formula; functional; superconducting critical temperature Tc from the isotropic Eliashberg equations [K]
L12 ZrRh3; isotropic Eliashberg theory in PBEsol; 0.3